Calculated properties

Calculations on Be2F8NaRb3 in P-3m1 with r2SCAN yield a valence-band separation E_v1 − E_v2 of 0.00 eV.
With r²SCAN+rVV10, we obtain for Ga2Te5 in C2/m a ratio of bulk modulus to shear modulus of 1.50, a longitudinal acoustic velocity of 2.64 km/s, a v_t of 1.57 km/s, an average acoustic velocity of 1.74 km/s, a Debye temperature (Θ_D) of 163 K and a minimum lattice contribution to the thermal conductivity of 0.32 W/(m·K).
Calculations on Ag2InS3 in Cc with HSE06 yield a calculated band-gap energy of 0.00 eV.
With r2SCAN, we obtain for As5HfY4 in I4/m a d_NN(Hf–As) of 2.76 angstrom and a d_NN(Y–As) of 2.86 angstrom.
With r2SCAN, we obtain for MgTiPd2Bi2 in I-42d a distance to the convex hull of 0.0 meV per atom, an atomization energy per atom of 3.68 eV/atom, a ρ_calc of 9.00 g cm⁻³ and a formation energy with SOC of -0.442 eV/atom.
With r2SCAN, we obtain for Cu6Se8VW in F-43m a d_NN(V–Se) of 2.39 angstrom, a d_NN(W–Se) of 2.39 angstrom and a d_NN(Cu–Se) of 2.41 angstrom.
With r²SCAN+rVV10, we obtain for Br8Cs2Th in C2/m a mean Bader charge on cesium atoms of 0.87 e, a mean Bader charge on thorium atoms of 2.46 e and a mean Bader charge on bromine atoms of -0.52 e.
Calculations on C4Fe3NaO12 in R32 with r²SCAN+U yield a partial DOS of Fe 3d states at E_F per eV and Fe atom of 2.54, a partial DOS of C 2p states at E_F per eV and C atom of 0.019 and a partial DOS of O 2p states at E_F per eV and O atom of 0.066.
With r2SCAN, we obtain for Ba3Pd2 in R-3 a B_0 of 21 GPa.
Calculations on BiCuTe2 in Pnma with HSE06 yield a calculated minimum direct energy gap of 1.09 eV, a calculated SOC-corrected band gap of 0.42 eV and a calculated lowest direct bandgap including spin-orbit interaction of 0.53 eV.
With r2SCAN, we obtain for Co2Sn2Y in P21/m a stiffness matrix element C44 of 14.9 GPa, a stiffness matrix element C55 of 24.2 GPa, a stiffness matrix element C66 of 32.0 GPa, a stiffness matrix element C15 of 11.8 GPa, a stiffness matrix element C25 of -1.9 GPa and a stiffness matrix element C35 of 3.9 GPa.
Calculations on C8H18Br4Si2 in P-1 with r²SCAN+rVV10 yield a stiffness matrix element C11 of 13.7 GPa, a stiffness matrix element C12 of 6.3 GPa, a stiffness matrix element C13 of 7.8 GPa, a stiffness matrix element C22 of 17.9 GPa, a stiffness matrix element C23 of 5.4 GPa and a stiffness matrix element C33 of 17.6 GPa.
With r²SCAN+U, we obtain for CuMnO6Te in Pc a depth of the other spin channel's band edge below the valence band maximum of 0.56 eV and an absolute difference between majority- and minority-spin CBM energies of 1.06 eV.
With r2SCAN, we obtain for ScPd6Bi in P4/mmm a free-carrier plasma energy without interband screening of 3.44 eV, a solar absorptance α_s (opaque) of 41 %, a daylight transmittance of a 10 nm film of 15 %, a width of the hyperbolic region of 0.00 eV and an average interband ε₂ between 800 and 2500 nm of 35.
Calculations on Bi3O2Se3 in I4/mmm with r²SCAN+rVV10 yield a Bi 6s orbital occupancy per atom of 1.9, an occupied Bi 6s band center relative to the valence band maximum of -10.05 eV, a Bi 6p orbital occupancy per atom of 1.7, an occupied Bi 6p band center relative to the valence band maximum of -4.15 eV, an O 2p orbital occupancy per atom of 4.9 and an occupied O 2p band center relative to the valence band maximum of -3.88 eV.
With r2SCAN, we obtain for AlFe6Ti in P4/mmm a mean Bader charge on titanium atoms of 1.24 e, a mean Bader charge on iron atoms of -0.45 e and a mean Bader charge on aluminum atoms of 1.46 e.